First-principles data

## BaSrTi2O6 (P4mm)
GW (G0W0@PBE) results
calculated electronic band gap: 3.4 eV
measured: Ba0.5Sr0.5TiO3 (alloy, Pm-3m): optical gap 3.05 eV (film, spin-coated at 5500 rpm on Si, annealed at 850 C, Tauc plot from reflectance)

## Mg2ZnO3 (#139), +1.5% isotropic strain within the (001) plane
WC results
calculated electronic band gap: 2.4 eV